First-principles data

formula	space group	system	theory	remark	result
monoclinic ZrO₂	#14	aluminum–chlorine complex (Al_Zr–Cl_O), charge -1, spin 1/2, on the O site with 3 Zr at a mean 2.09 Å, about C1 symmetry, nucleus: Zr with 7 O at 2.03 to 2.33 Å, 3.96 Å from the atom with the most spin	r2SCAN on HSE06 geometries	not checked against measurements	quadrupole interaction constant eQV_zz/h for zirconium-91 -31.8 MHz
pyridine adsorbed on InP(100)-(2×2), ending in P dimers with one H each	-	coverage 0.72 per nm², intact	HSE06-D3//r2SCAN+rVV10	not checked against measurements	energy of adsorption, negative when adsorption is favorable -0.79 eV
monoclinic HfO₂	#14	tin–hydrogen complex (Sn_Hf–Hᵢ), net spin 0 μB at charge -1 and 1 μB at charge -2, in a metastable form at charge -2	DD-r2SCAN	one charge is never the lowest (negative U); the pair isn't bound at some charges; such values missed their lab check	lattice relaxation energy in charge state -1, starting from the relaxed structure of charge state -2 1.45 eV; Huang-Rhys parameter for charge state -1, from the relaxed geometry of charge state -2 28; effective phonon frequency ħΩ for charge state -1 in the -1/-2 configuration coordinate diagram 48 meV; effective phonon frequency ħΩ for charge state -2 in the -1/-2 configuration coordinate diagram 39 meV
first transition state in the aqueous oxidation of the Si-H bond of Si(SiH3)2(OH)-H (a cluster model of silicon) by H2O2	-	3 further explicit waters, etchant at 1 mol/L, multistep oxidation; at this point: Si-O forms and H transfer	ωB97M-V/SMD//B3LYP-D4	-	Si-H WBO (bond to leaving group) 0.78; intrinsic atomic orbital (IAO) charge on the Si center 0.73 e; q_IAO(leaving H) -0.26 e; Wiberg index for the partially formed Si-O bond 0.32
gaseous BMe3(SMe2)	-	name: (dimethyl sulfide)trimethylboron	CCSD(T)//ωB97X-D3(BJ)	not checked against measurements; the ion is at best metastable	vertical detachment energy of the anion (weakly bound fragments) 3.13 eV
NiCl adsorbed on Ni-terminated δ-Ni2Si(100) (axes b < a < c) precovered with 15.3 Si per nm²	-	1.05 nm² cell	rev-vdW-DF2	a bond is so stretched that an adsorbate may be little more than its pieces	q_Bader(ads) -0.93 e; work function shift upon adsorption 0.16 eV; upper end of the adsorbate's harmonic vibrational spectrum 263 1/cm
O-site N with added H close to the a-Al₂O₃/a-InGaZnO₄ interface	-	0.2 Å into the amorphous InGaZnO4 from interface 1	TASK	one site in one model; the passivant doesn't stay bonded at the defect; includes a wider rearrangement of the stack; an unsure charge correction; its depth differs with its charge; the same calculation in HSE06 missed its lab check	ε(+6/+5) − E_VBM, a-InGaZnO₄ 1.06 eV
gaseous GeF4(SMe2)	-	name: (dimethyl sulfide)tetrafluorogermanium	binary-encounter-Bethe (BEB) theory on G0W0 levels//ωB97X-D3(BJ)	not checked against measurements	total electron impact ionisation cross-section at 100 eV 16.2 Å²; total electron impact ionisation cross-section at 200 eV 13.8 Å²; total electron impact ionisation cross-section at 500 eV 8.61 Å²; total electron impact ionisation cross-section at 1000 eV 5.35 Å²
a-Si₃N₄ with 4.3 NH₂/nm² and 4.3 NH/nm²	-	etch step (*N)Si(OH)3 + H2O(g) + H2O(g) → *NH + H2O(g) + Si(OH)4(g) (H2O breaking the last Si-N back bond, with a second H2O as the proton's relay; once the site has reacted with 2 H2O), at the Si that starts bonded to O at 1.63, O at 1.64, O at 1.64 and N at 1.71 Å, whose 1.71 Å bond breaks, 1.16 nm² cell	RPBE//r2SCAN+rVV10	not checked against measurements; its edge-sharing tetrahedra may be unusually reactive; one patch of a glass that a learned potential made; one site of one small amorphous model; the surface is metastable, as it has a lower form	ΣE(isolated products) − ΣE(isolated reactants) -0.01 eV; relative energy of the adsorbed product state (separated reactants = 0) -0.43 eV; combined desorption energy of the two volatile products 0.42 eV
the aqueous oxidation of the Si-Si bond of SiH3-SiH3 (a cluster model of silicon) by H2O2	-	no further explicit waters, etchant at 1 mol/L, one-step oxidation	r2SCAN-D4/SMD//B3LYP-D4	this method missed its lab check; the change with temperature is unreliable; another saddle is lower in this method	log10 k (Eyring, per bond, k in s⁻¹, 80 °C, 1 M etchant) -10.7
amorphous SiO₂ structure of typical density obtained via bond-switching moves	-	reaction Si-O + H2 → Si-H + H-O of one molecule with one Si-O bond, at one 1.61 Å bond picked as typical, with the attacked Si bonded to 4 O, and the leaving O to 2 Si at an angle of 146° to the bond	rev-vdW-DF2 on r2SCAN+rVV10 geometries	the same calculation in r2SCAN+rVV10 missed its lab check on reaction energies; the glass is a bond-switching model	energy of the product minus that of the free molecule plus the empty glass 1.59 eV
O vacancy near the interface of SiO₂ on strain-relaxed Si₀.₇₅Ge₀.₂₅(001)	-	0.0 Å into the amorphous SiO2 from interface 1, at a site bonded to 2 Si, Fermi level at the VBM of Si0.75Ge0.25, against O2 molecules	HISS	one site in one model; not checked against measurements	defect formation energy in charge state 0 4.85 eV